Within r2SCAN, CaLaPd4Al2 (P-6m2) is found to have a width of hyperbolic range of 0.00 eV and a mean interband ε2 from 800 to 2500 nm of 32.
Within r2SCAN, La4Pt2Au5 (P2/m, no. 10) is found to have a width of hyperbolic range of 0.00 eV and a mean interband ε2 from 800 to 2500 nm of 31.
Ca6Pd5Zn (Immm) was studied in r2SCAN, where its width of hyperbolic range equals 0.00 eV and its mean interband ε2 from 800 to 2500 nm equals 36.
BaAu4Zn6 (P-6m2, no. 187) was studied in r2SCAN, where its width of hyperbolic range equals 0.00 eV and its mean interband ε2 from 800 to 2500 nm equals 51.
Within r2SCAN, Ag2GaAl2 (P-3m1, no. 164) is found to have a width of hyperbolic range of 0.00 eV and a mean interband ε2 from 800 to 2500 nm of 97.
CuMnSe2 (P-4m2) was studied in r2SCAN, where its width of hyperbolic range equals 0.00 eV and its mean interband ε2 from 800 to 2500 nm equals 5.6.
Within r2SCAN, Mg8Al (I4/mmm, no. 139) is found to have a width of hyperbolic range of 0.00 eV and a mean interband ε2 from 800 to 2500 nm of 64.
Sr2Pt2Ga (Immm, no. 71) was studied in r2SCAN, where its width of hyperbolic range equals 0.00 eV and its mean interband ε2 from 800 to 2500 nm equals 29.
LaPdAl (P-62m, no. 189) was studied in r2SCAN, where its width of hyperbolic range equals 0.00 eV and its mean interband ε2 from 800 to 2500 nm equals 39.
Sr3La2Pt4Zn2 (P-3m1, no. 164) was studied in r2SCAN+rVV10, where its width of hyperbolic range equals 0.00 eV and its mean interband ε2 from 800 to 2500 nm equals 33.
Within r2SCAN, ordered SrPtGa0.5Al0.5 (Ibam, no. 72) is found to have a width of hyperbolic range of 0.66 eV and a mean interband ε2 from 800 to 2500 nm of 20.
Within r2SCAN, SrPdPt2Ga2 (P-3m1) is found to have a width of hyperbolic range of 0.00 eV and a mean interband ε2 from 800 to 2500 nm of 27.